First-principles data

formula	space group	case	functional	remark	result	measured
HfZr2N3	P-6m2	-	BEEF-vdW	-	near-Fermi-level density of states (DOS, window half-width ≈ 0.4 eV) 0.275 states/eV per atom	-
NiGe	P4/nmm	on the lattice of NiSi	LAK	-	near-Fermi-level density of states (DOS, window half-width ≈ 0.2 eV) 0.264 states/eV per atom; ⟨vF⟩ 6.664 10⁵ m/s	-
SnSb4Se7	P-3m1	-	r2SCAN+rVV10	-	lowest zone-center optical phonon frequency (negative if imaginary) 16.22 cm^-1	-
W	Pm-3n	+0.75% biaxial strain in the (001) plane	GFN1-xTB (tight binding)	without LO-TO splitting	highest-frequency Γ mode without LO–TO splitting 379 cm^-1	-
PdRh	I4₁/amd	-	hybrid DFT (HSE06)	-	lowest zone-center optical phonon frequency (negative if imaginary) 137.8 cm^-1	-
TaKSe₂	P6̄m2	-	DFT (PBEsol)	doubtful	ε∞ (isotropic average) 11.71; directionally averaged lattice thermal conductivity κL at 300 K 6.146 W m-1 K-1; basal-plane (⊥ c) lattice thermal conductivity at T = 300 K 7.422 W m-1 K-1; κL,c(300 K) 3.594 W m-1 K-1; average lattice thermal conductivity of the isotopically pure crystal at 300 K 6.253 W m-1 K-1; n∞ (orientational average) 3.422	-
CaGeO₂S	P4mm	-	MACE-MPA-0 (machine-learned potential)	-	cell volume per atom 15.3 Å³ per atom	-
ZrTe₂	R3̄m	-2.4% uniaxial strain along [11-20]	r2SCAN+rVV10	-	calculated energy band gap 0.00 eV	-
Zn₃Hf	Pm3̄m	-	rev-vdW-DF2	doubtful: it includes the strain energy of another functional's geometry	formation energy per atom -0.20 eV per atom	-
SnAg₂MgS₄	I4̄	-	PET-OMAD-S (machine-learned potential)	-	cell volume per atom 23.2 Å³ per atom	-
YCu	Pm-3m	-	hybrid DFT (HSE06)	-	calculated energy band gap 0.00 eV	band gap = 0 eV (B2 (CsCl type), a metal, no gap)
AlCu₂Ir	I4/mmm	on the lattice of NiCu2Al	WC	-	near-Fermi-level density of states (DOS, window half-width ≈ 0.2 eV) 0.472 states/eV per atom; ⟨vF⟩ 5.472 10⁵ m/s	-
Rh₃SmC	Pm3̄m	-	DFT (PBEsol)	-	a-axis length 4.149 Å; D_calc 10.95 g/cm^3; mean NN distance 2.246 Å; avg. distance from C to its 6 NNs 2.075 Å	-
Ir5Pt	P4/mmm	-	DFT (r2SCAN)	-	near-Fermi-level density of states (DOS, window half-width ≈ 0.2 eV) 0.977 states/eV per atom; unscreened plasma energy averaged over polarisation directions 8.535 eV; ωp (basal plane) 8.936 eV; intraband plasma frequency ωp (E ∥ c) 7.670 eV; (ρλ)_avg over directions 4.505 10⁻¹⁶ Ω m²; ab-plane ρ × λ 4.061 10⁻¹⁶ Ω m²	-
SnCdSiO₅	C2/c	-1.6% uniaxial strain along [001]	HSEsol	-	calculated energy band gap 4.12 eV	-
CdLi₂I₄	C2/m	-	G0W0+BSE	-	lowest direct exciton binding energy 0.700 eV; n(589 nm) with excitonic effects 2.131	-